{"formula": "CaMgNiGa₂", "sg": "P4/mmm", "case": "at 1.5 GPa", "xc": "r2SCAN meta-GGA", "unit-cell edge length a [Å]": 4.556, "c-axis length [Å]": 4.664, "crystallographic density Dx [g/cc]": 4.503, "average nearest-neighbor distance [Å]": 2.477, "minimum first-shell distance around Ca [Å]": 3.221, "longest Ca bond length in the first coordination shell [Å]": 3.260}
{"formula": "CuBSSe", "sg": "Cc", "case": "at 16 GPa", "xc": "HSE06 hybrid DFT", "unit-cell edge length a [Å]": 7.063, "cell parameter along the b axis [Å]": 7.058, "c-axis length [Å]": 5.590, "crystallographic density Dx [g/cc]": 5.587, "average nearest-neighbor distance [Å]": 1.984, "minimum first-shell distance around Se [Å]": 2.005}